* Al1 B2 Ga1 P4 (space group Pm, No. 6), under biaxial strain of -2.4% in the (100) plane: r²SCAN strain energy per atom 16.64 meV/atom, mean biaxial stress (tension positive) -7.227 GPa